DFT results

[MACE-MPA-0 (machine-learned potential)] 2H-SiC in P63mc, -1% biaxial strain in the (11-20) plane: energy difference ΔE with respect to the unstrained lattice = 3.566 meV atom⁻¹, mean in-plane stress σ∥ (positive = tensile) = -5.469 GPa